DFT results

Q: What does HSE06 hybrid DFT give for rhombohedral ordered ZrPtGe$_{0.5}$Sn$_{0.5}$ in R3m?
A: The calculated band gap E$_{g}$ is 1.38 eV.

Task: estimate the r2SCAN+D3(BJ) result for Sc2SbAsO6 in R3m.
Answer: conduction-band effective mass 0.77 m_e

Q: What does HSE06 hybrid DFT give for monoclinic ordered CuGaS$_{0.5}$Te$_{1.5}$ in C2 (under +3.6% shear between [100] and [010]) (remark: without LO-TO splitting)?
A: The highest phonon wavenumber at q = 0 (without LO–TO splitting) is 315 1/cm.

Q: What does optB88-vdW give for tetragonal SrMg$_{2}$InAl in I4mm (remark: doubtful: it includes the strain energy of another functional's geometry)?
A: The formation energy from the elements is -0.29 eV per atom.

Task: estimate the vdW-DF2 result for ilmenite-type MgSnO$_{3}$.
Answer: volume 12.1 A^3/atom

Task: estimate the HSE03 result for rhombohedral Al$_{5}$N$_{2}$P$_{3}$ in R3m.
Answer: calculated band gap E$_{g}$ 0.41 eV

Task: estimate the LAK result for rhombohedral ordered CdS$_{0.8}$Se$_{0.2}$ in R3m (under 8 GPa).
Answer: calculated band gap E$_{g}$ 1.79 eV

Q: What does MS1 give for stannite Cu$_{2}$CdGeTe$_{4}$ (+1.6% [001] uniaxial strain)?
A: The E$_{strained}$ − E$_{unstrained}$ is 0.759 meV per atom and the applied uniaxial stress (σ > 0 for tension) is 0.635 GPa.

Q: What does HSE06 hybrid DFT give for tetragonal CoCu$_{5}$ in P4/mmm (lattice fixed to that of CoPt$_{5}$) (remark: without LO-TO splitting)?
A: The highest phonon wavenumber at q = 0 (without LO–TO splitting) is 143 1/cm.

Task: estimate the HISS result for cubic BeSiB in F-43m.
Answer: calculated band gap E$_{g}$ 0.00 eV

Task: estimate the HSE06 hybrid DFT result for monoclinic MgScAlHfN$_{4}$ in P2/m.
Answer: conduction-band effective mass 0.33 m_e

Q: What does WC give for rhombohedral BaBiO3 in R-3 (+3.38% shear strain between [1-100] and [0001]) (remark: doubtful: the gap is so narrow that the bands may be crossed or inverted)?
A: The calculated band gap E$_{g}$ is 0.13 eV.